Task: estimate the DFT (PBEsol) result for the band of the Si-O stretch of O bonded to Si and Zr (mixed with the Zr-O stretch of O bonded to Si and Zr; one mode per cell) at the reacting site after the step Zr-O-H* + HfCl4 → Zr-O-HfCl3* + HCl (earlier: ZrCl4 binds at O-H and loses Cl as HCl, then H2O replaces the grafted group's Cl with OH, releasing HCl (three times)) on SiO2(101) (α-cristobalite, 4.9 single silanols/nm²) (1.6 nm² cell) (remark: such values missed their lab check in r2SCAN+rVV10; the product may have lower forms).
Answer: harmonic vibrational frequency 996 cm-1

Q: What does DFT (PBEsol) give for the band of the C-C stretch of CH bonded to two C and Ru (the lower in wavenumber of 2 such; one mode per cell) at the reacting site after the step O-H* + RuCp2 → O-Ru(C5H5)* + CpH on hydroxylated monoclinic HfO2(-111), with 2.3 terminal OH and 2.3 bridging OH per nm² (1.3 nm² cell) (remark: such values missed their lab check in r2SCAN+rVV10; the product may have lower forms)?
A: The harmonic vibrational frequency is 1108 cm-1.